Formula	Space group	System	Theory	Electron affinity [eV]
B3NPAs	Cm, No. 8	(0 1 0) surface plane, 8.9 Å thick film	optB88-vdW	4.35
MgAgCl3	P21/m, No. 11	(0 1 0) surface plane, 13.0 Å thick film	PBEsol	3.68
Ag2GeS2Te	Imm2	(010) surface, 17.8 Å film	r²SCAN+D3(BJ)	4.64
NaAlSe2	C2/c, No. 15	(0 1 0) surface plane, 13.2 Å thick film	HSE06	2.84
Na3BrI2	I4/mmm, No. 139	(1 1 0) surface plane, 12.6 Å thick film	HSE06	1.92
ordered InAs0.8Sb0.2	Imm2, No. 44	(1 0 0) surface plane, 6.6 Å thick film	HSE06	4.27
GeSbSe	C2/m, No. 12	2D form, 1L nanosheet	r²SCAN+rVV10	4.25
MgZn2P2	-	thin (11-20)-oriented layer, thickness t ≈ 8 Å (ordered-cell indices), Cd substitution at the outermost Zn sites	HISS+SOC	3.49